First-principles data

We ran rev-vdW-DF2 on adsorbed H atom on CO-precovered Rh(111), CO precoverage 5.7 × 10¹⁴ cm⁻² (surface cell area 1.57 nm²) (remark: this method missed its lab check on clean surfaces) and found that its formation energy (against H2(g)) is -0.57 eV.

We ran optB88-vdW//rev-vdW-DF2 on surface-bound SiI2N(CH3)2 on silicon-terminated C54-TiSi2(111) (remark: the same calculation in rev-vdW-DF2 missed its lab check) and found that its formation energy (against CH4(g), NH3(g), SiH4(g), HI(g) and H2(g)) is -1.63 eV.

When interstitial hydrogen near the interface between amorphous HfO2 and the underlying amorphous In2O3 (2.1 Å from interface 2 in a-In2O3, bonded to 1 O for q = +1 and to 1 In for q = -1, E_F at the VBM of a-In2O3, relative to H2 molecules) is calculated with r²SCAN (remark: one site in one model; not checked against measurements), the formation energy (charge +1) is -2.56 eV.

When interstitial O in amorphous In-Ga-Zn-O with an In:Ga:Zn atomic ratio of 1:1:4 (at a site where it rests at charge 0 as a peroxide ion, with O bonded to Zn at 1.94 Å, Zn at 2.02 Å, Zn at 2.26 Å, and O bonded to In at 2.11 Å, In at 2.19 Å, Fermi level at the conduction band minimum, against ½O2) is calculated with DD-PBE0 (remark: a learned potential made the glass; not checked against measurements, and a related check on crystals missed; one site in one model), the formation energy (charge 0) is 0.63 eV and the formation energy (charge -2) is -1.64 eV.